anti-K2NiF4-type K₄OBr₂ by r2SCAN+rVV10 -> electron band mass 0.43 m0
Zr4Co4Si7 in I4/mmm by r2SCAN meta-GGA -> C_abs/V of a small sphere in water (400–700 nm) 13 μm²/μm³, C_abs/V of a small sphere in water (700–1350 nm) 6.1 μm²/μm³
CaMg₇ in P6̄m2 by r2SCAN meta-GGA -> real permittivity ε′ at 633 nm -24, imaginary relative permittivity (2nk) at 633 nm 7.2
Y₃Ga₂Ge₂ in C2/m by r2SCAN meta-GGA -> C44 66.9 GPa, C55 38.2 GPa, C66 52.6 GPa, C15 10.5 GPa, C25 -8.1 GPa, C35 28.7 GPa
Na2TbMoO4(PO4) in Ibca by r2SCAN meta-GGA -> mean net atomic charge of Na from Bader analysis 0.91 e, mean net atomic charge of Tb from Bader analysis 2.29 e, mean net atomic charge of Mo from Bader analysis 2.71 e, mean net atomic charge of P from Bader analysis 3.88 e, mean net atomic charge of O from Bader analysis -1.34 e
Y3Co4Ga4 in I-43m by r2SCAN meta-GGA -> free-carrier plasma frequency 1.74 eV, Fermi velocity v_F (rms) 1.77 ×10⁵ m/s, electrical resistivity times electron MFP 30.5 ×10⁻¹⁶ Ω m²
La₄Au₃Ge in Pmm2 by r2SCAN meta-GGA -> C11 95.4 GPa, C12 56.0 GPa, C13 52.9 GPa, C22 92.3 GPa, C23 53.2 GPa, C33 94.9 GPa
Y6Sn2AsTe3 in C2/m by r2SCAN+rVV10 -> DOS-weighted average of E − E_F over occupied As 4s states -11.22 eV, number of 4p electrons per arsenic atom in filled states 4.0, DOS-weighted average of E − E_F over occupied As 4p states -3.15 eV, number of 5s electrons per tellurium atom in filled states 1.6, DOS-weighted average of E − E_F over occupied Te 5s states -12.37 eV, number of 5p electrons per tellurium atom in filled states 4.6
BaHoAgSe₂S in Cmcm by r2SCAN+rVV10 shifted to the HSE06 gap -> refractive index at 589 nm for light polarized along a 2.74, refractive index at 589 nm for light polarized along b 2.66, RI at 589 nm (along c) 2.69
AcFePdH₆ in P6̄m2 by r2SCAN meta-GGA -> V/N 10.0 Å³ per atom
MgPt₂ in Pnma by r2SCAN meta-GGA -> orbital-resolved DOS at E_F for Pt 5d (eV⁻¹ per Pt atom) 0.49
ScPd₄CuGa₂ in P4/mmm by r2SCAN meta-GGA -> C11 230 GPa, C12 88.0 GPa, C13 146 GPa, C33 174 GPa, C44 63.9 GPa, C66 6.9 GPa
Ca₂RhIrZn in Imm2 by r2SCAN meta-GGA -> mean-field ordering temperature 197 K, Curie-Weiss temperature θ_CW 196 K, energy span of the magnon dispersion 603 meV
HoRuB2 in Pnma by r2SCAN meta-GGA -> R at λ = 450 nm 42 %, R at λ = 550 nm 52 %, R at λ = 633 nm 51 %, R at λ = 650 nm 51 %
VRhIr2 in Ama2 by r2SCAN meta-GGA -> average atomic basin volume of vanadium from Bader analysis 8.6 Å3, average atomic basin volume of rhodium from Bader analysis 14.2 Å3, average atomic basin volume of iridium from Bader analysis 15.9 Å3
LaY₂ScS₆ in R3 by r2SCAN+rVV10 shifted to the HSE06 gap -> photon energy hν at the 1 per micron onset of direct absorption 3.47 eV, calculated absorption onset relative to the band gap 0.19 eV, photon energy hν at the 10 per micron onset of direct absorption 3.58 eV, direct contribution to the absorption coefficient at 589 nm 0.00 per μm, ideal solar cell efficiency for a 0.5 μm thick absorber with direct absorption only 1.3 %
C₆H₈CoO₄ in C2/c by r2SCAN+rVV10 -> bulk-to-shear modulus ratio 2.25, speed of longitudinal sound waves 5.35 km/s, transverse sound velocity 2.83 km/s, mean sound velocity v_m 3.16 km/s, θ_Debye 454 K, minimum lattice thermal conductivity κ_min 1.4 W m⁻¹ K⁻¹
CrTe₂I in C2/m by r2SCAN+rVV10 -> Cr-projected spin moment magnitude from a calculation with spin-orbit coupling 3.18 μB
C₂H₁₂FeN₁₀O₆ in P1̄ by r2SCAN+rVV10 -> imaginary part of the interband dielectric function at 3 eV 2.9, imaginary part of the interband dielectric function at 5 eV 0.66
TiRhBi in F4̄3m by r2SCAN meta-GGA -> DOS effective mass m_d* of the conduction band 2.0 m0, conduction-band effective DOS at 300 K 6.8e+19 cm^-3, energy difference between the first and second conduction bands 0.02 eV, effective mass of holes 0.90 m0, m_h* (DOS) 2.6 m0, N_v at 300 K 1.1e+20 cm^-3
La2IrAu3Ge4 in P4mm by r2SCAN meta-GGA -> maximum ρλ over the transport axes 29.6 ×10⁻¹⁶ Ω m²
LaGaIrO₆ in P3̄1c by r2SCAN meta-GGA -> largest spin magnetic moment in an atom-centered sphere 1.12 μB
La₃Ni₂Pd₂Ge₄ in Immm by r2SCAN meta-GGA -> number of 4d electrons per palladium atom in filled states 9.3, DOS-weighted average of E − E_F over occupied Pd 4d states -3.37 eV, number of 4s electrons per germanium atom in filled states 1.4, DOS-weighted average of E − E_F over occupied Ge 4s states -8.80 eV, number of 4p electrons per germanium atom in filled states 3.0, DOS-weighted average of E − E_F over occupied Ge 4p states -2.77 eV
Ba₂Eu₂Sb₂O in I4/mmm by r2SCAN+rVV10 -> number of 5s electrons per antimony atom in filled states 1.6, DOS-weighted average of E − E_F over occupied Sb 5s states -9.04 eV, number of 5p electrons per antimony atom in filled states 4.4, DOS-weighted average of E − E_F over occupied Sb 5p states -2.21 eV, number of 2p electrons per oxygen atom in filled states 4.9, DOS-weighted average of E − E_F over occupied O 2p states -4.32 eV